Computed values

| Compound | Case | Functional | Remark | Ground-state q_Bader(Ta) [e] | QTAIM charge of Ta in the presence of the core hole, including the hole's charge [e] |
|---|---|---|---|---|---|
| distorted cubic TaN(100) without adsorbates | surface Ta atom (bonded to 5 N and H, and to C of the adsorbate; 0.7 Å below the adsorbate-free surface's top heavy atom) beside intact adsorbed SiMe3(NHSiMe3), surface coverage 0.65 nm⁻² | r²SCAN on r²SCAN+rVV10 geometries | the thin slab distorts; the surface is metastable, as it has a lower form; at best metastable, as a reacted form is lower | 1.76 | 1.28 |